First-principles data

Crystal, Symmetry, Functional, Remark, Energy of mixing from CuNiS2 and CuNiSe2 in the P3m1 structure [meV/atom]
Ni₃Cu₃SeS₅, #156, PBE, doubtful: it includes the strain energy of another functional's geometry, 14.05
NiCuSeS, #156, PBE, doubtful: it includes the strain energy of another functional's geometry, 7.037